When a recoil event initiated on the tellurium sublattice of antimony(III) telluride (tetradymite, CN = 3 (Sb), 140-atom cell, T = 0 K, r2SCAN+rVV10 cell parameters, knock-on direction ≈3° off [000-1] and 121° off the line to a bonded neighbour, straight path missing the Sb atom 4.8 Å ahead by 2.2 Å) is calculated with r²SCAN molecular dynamics (remark: not checked against measurements; an atom ends near the limit at which its site counts as vacant), the threshold displacement energy (for a Frenkel pair, not necessarily of the struck atom) is 11.4 eV.
When a recoil event initiated on the sulfur sublattice of molybdenum disulphide (2H stacking, 3 Mo nearest neighbours, 0 K, 150-atom cell with r2SCAN+rVV10 lattice parameters, initial velocity roughly 3° from [0001], at 47° to a bond, line of flight passing 0.2 Å from the S atom 3.1 Å ahead) is calculated with r²SCAN molecular dynamics (remark: not checked against measurements), the threshold displacement energy (for any lasting damage) is 31.1 eV and the threshold displacement energy (for a Frenkel pair, not necessarily of the struck atom) is 31.1 eV.
We ran r²SCAN molecular dynamics on a recoil event initiated on the indium sublattice of indium phosphide (space group No. 216) (T = 0 K, 144 atoms, CN = 4 (P), initial velocity along [-1 -0.72 0.65], 11° off the PKA→bonded neighbor vector, impact parameter b = 0.5 Å to P 2.5 Å ahead) (remark: not checked against measurements) and found that its threshold displacement energy (for any lasting damage) is 16.4 eV and its threshold displacement energy (for a Frenkel pair, not necessarily of the struck atom) is 16.4 eV.
We ran r²SCAN molecular dynamics on a recoil event initiated on the gallium sublattice of gallium nitride (space group No. 186) (wurtzite, PKA bonded to 4 N, 192-atom supercell at 0 K, recoil along [0.78 0.11 -0.89 -1], 52° from the nearest bond direction, impact parameter 1.1 Å to the Ga atom 4.4 Å ahead) (remark: not checked against measurements) and found that its threshold displacement energy (for any lasting damage) is 28.4 eV and its threshold displacement energy (for a Frenkel pair, not necessarily of the struck atom) is 28.4 eV.